Computed values

In2Pd4Sr3 [C2/m] by r2SCAN meta-GGA → imaginary part of the dielectric constant due to interband transitions at 0.5 eV 75, imaginary part of the dielectric constant due to interband transitions at 0.75 eV 47, imaginary part of the dielectric constant due to interband transitions at 1 eV 26, imaginary part of the dielectric constant due to interband transitions at 1.25 eV 14, imaginary part of the dielectric constant due to interband transitions at 1.5 eV 9.4, imaginary part of the dielectric constant due to interband transitions at 2 eV 7.9
CrCo3N4 [I-42m] by r2SCAN meta-GGA → imaginary part of the dielectric constant due to interband transitions at 3 eV 11, imaginary part of the dielectric constant due to interband transitions at 5 eV 5.7
AlIrNiNb [I-4m2] by r2SCAN meta-GGA → imaginary part of the dielectric constant due to interband transitions at 3 eV 18, imaginary part of the dielectric constant due to interband transitions at 5 eV 11
AgZrB [P-3m1] by r2SCAN meta-GGA → imaginary part of the dielectric constant due to interband transitions at 3 eV 10, imaginary part of the dielectric constant due to interband transitions at 5 eV 6.5
Al4Zn5 [I4/mmm] by r2SCAN meta-GGA → imaginary part of the dielectric constant due to interband transitions at 0.5 eV 62, imaginary part of the dielectric constant due to interband transitions at 0.75 eV 26, imaginary part of the dielectric constant due to interband transitions at 1 eV 12, imaginary part of the dielectric constant due to interband transitions at 1.25 eV 7.6, imaginary part of the dielectric constant due to interband transitions at 1.5 eV 6.3, imaginary part of the dielectric constant due to interband transitions at 2 eV 23
YMg6Hf [Cmmm] by r2SCAN meta-GGA → imaginary part of the dielectric constant due to interband transitions at 0.5 eV 72, imaginary part of the dielectric constant due to interband transitions at 0.75 eV 42, imaginary part of the dielectric constant due to interband transitions at 1 eV 24, imaginary part of the dielectric constant due to interband transitions at 1.25 eV 22, imaginary part of the dielectric constant due to interband transitions at 1.5 eV 23, imaginary part of the dielectric constant due to interband transitions at 2 eV 18
SrSeF [Immm] by r2SCAN meta-GGA → imaginary part of the dielectric constant due to interband transitions at 3 eV 2.6, imaginary part of the dielectric constant due to interband transitions at 5 eV 2.7
Ga6In5 [C2/m] by r2SCAN meta-GGA → imaginary part of the dielectric constant due to interband transitions at 3 eV 7.4, imaginary part of the dielectric constant due to interband transitions at 5 eV 1.7
Be13Eu [Fm-3c] by r2SCAN meta-GGA → imaginary part of the dielectric constant due to interband transitions at 3 eV 12, imaginary part of the dielectric constant due to interband transitions at 5 eV 10
NbTi2P2 [P4/mbm] by r2SCAN meta-GGA → imaginary part of the dielectric constant due to interband transitions at 3 eV 15, imaginary part of the dielectric constant due to interband transitions at 5 eV 11
TiPd [P4/mmm] by r2SCAN meta-GGA → imaginary part of the dielectric constant due to interband transitions at 0.5 eV 56, imaginary part of the dielectric constant due to interband transitions at 0.75 eV 42, imaginary part of the dielectric constant due to interband transitions at 1 eV 32, imaginary part of the dielectric constant due to interband transitions at 1.25 eV 30, imaginary part of the dielectric constant due to interband transitions at 1.5 eV 23, imaginary part of the dielectric constant due to interband transitions at 2 eV 15
BiSn2Ga2 [P4/mbm] by r2SCAN+rVV10 → imaginary part of the dielectric constant due to interband transitions at 0.5 eV 262, imaginary part of the dielectric constant due to interband transitions at 0.75 eV 178, imaginary part of the dielectric constant due to interband transitions at 1 eV 112, imaginary part of the dielectric constant due to interband transitions at 1.25 eV 66, imaginary part of the dielectric constant due to interband transitions at 1.5 eV 45, imaginary part of the dielectric constant due to interband transitions at 2 eV 21
Zn4Cu3 [P63/m] by r2SCAN meta-GGA → imaginary part of the dielectric constant due to interband transitions at 0.5 eV 97, imaginary part of the dielectric constant due to interband transitions at 0.75 eV 26, imaginary part of the dielectric constant due to interband transitions at 1 eV 16, imaginary part of the dielectric constant due to interband transitions at 1.25 eV 8.4, imaginary part of the dielectric constant due to interband transitions at 1.5 eV 6.4, imaginary part of the dielectric constant due to interband transitions at 2 eV 4.2
ZnIr5Ti4 [P4/mmm] by r2SCAN meta-GGA → imaginary part of the dielectric constant due to interband transitions at 0.5 eV 103, imaginary part of the dielectric constant due to interband transitions at 0.75 eV 31, imaginary part of the dielectric constant due to interband transitions at 1 eV 23, imaginary part of the dielectric constant due to interband transitions at 1.25 eV 25, imaginary part of the dielectric constant due to interband transitions at 1.5 eV 21, imaginary part of the dielectric constant due to interband transitions at 2 eV 25
Zr5Si2Se2 [Cmce] by r2SCAN meta-GGA → imaginary part of the dielectric constant due to interband transitions at 3 eV 12, imaginary part of the dielectric constant due to interband transitions at 5 eV 8.3
Mo3WVTi [P21/m] by r2SCAN meta-GGA → imaginary part of the dielectric constant due to interband transitions at 3 eV 21, imaginary part of the dielectric constant due to interband transitions at 5 eV 18